Compound  Space group  Case  Theory  Remark  Surface energy [J m-2]
MgZn5Se4Te2  P31m  (10-10) surface, 6.2 Å film  HISS  doubtful: it includes the strain energy of another functional's geometry  0.3
Zr2Ru3PdSi3  Amm2  (110) surface, 5.3 Å film  WC  doubtful: it includes the strain energy of another functional's geometry  2.3
orthorhombic RbC  Pnma  (010) surface plane, 9.4 Å film  PBEsol  -  0.3
cubic zinc polonide (ZnPo)  F4̄3m  (110) surface plane, 20.0 Å film  PET-MAD-S 1.6 (machine-learned potential)  -  0.3
MgSc3Ni2  P4/mmm  (110) surface, 8.9 Å film  r2SCAN+rVV10  -  1.4
MgCd2Se2Te  P3m1  (11-20) surface, 8.7 Å film  r²SCAN  -  0.3
trigonal CrMoWC₃  P3m1  (112̄0) surface plane, 4.3 Å film  PBEsol  -  3.8
orthorhombic europium(II) hydride (EuH₂)  Pnma  (001) surface plane, 3.5 Å film  HSE06  doubtful: it includes the strain energy of another functional's geometry  0.7
ScHfN2  P4/mmm  (110) surface, 4.5 Å film  PBEsol  -  1.7
tetragonal Rh₃MnHf₄  P4/mmm  (110) surface plane, 4.5 Å film  HSE06  doubtful: it includes the strain energy of another functional's geometry  1.5
Zr4NiGa  P4/mcc  (101) surface, 6.1 Å film  LDA  doubtful: it includes the strain energy of another functional's geometry  2.0
brannerite-type Ti₂UO₆  -  (110) surface plane, 6.8 Å film  SevenNet-l3i5 (machine-learned potential)  -  0.6
orthorhombic AlPtY  Pnma  (010) surface plane, 8.7 Å film  PBEsol  -  1.6
hexagonal Ga₃NiRh₂Hf₃  P6̄2m  (101̄0) surface plane, 6.1 Å film  PBEsol  -  2.3
orthorhombic CdNaAs  Pnma  (001) surface plane, 12.0 Å film  PBEsol  -  0.5
orthorhombic Al₅P₂AsSb₂  Imm2  (100) surface plane, 8.2 Å film  PET-OMAD-S (machine-learned potential)  -  0.7
tetragonal Sn₆Ni₄Y  I4̄2m  (001) surface plane, 13.9 Å film  PBEsol  -  0.7
orthorhombic PdSr₂Ba₃  Immm  (100) surface plane, 8.7 Å film  MS-PBEl  doubtful: it includes the strain energy of another functional's geometry  0.4
VWGeSi3  P4mm  (110) surface, 6.8 Å film  PBEsol  -  2.3
hexagonal germanium carbide (GeC)  P6̄m2  (112̄0) surface plane, 4.8 Å film  r2SCAN+D3(BJ)  -  2.1
monoclinic Tl₃SeF  P2₁/m  (100) surface plane, 15.2 Å film  PBEsol  -  0.2
trigonal HfY₂N₃  P3̄m1  (112̄0) surface plane, 10.0 Å film  BEEF-vdW  doubtful: it includes the strain energy of another functional's geometry  2.4
Ca2Mg2Cu  R-3m  (11-20) surface, 10.4 Å film  PBEsol  -  0.7
monoclinic Ga₄Ir₂Sc₃  C2/m  (110) surface plane, 7.8 Å film  r²SCAN  -  1.7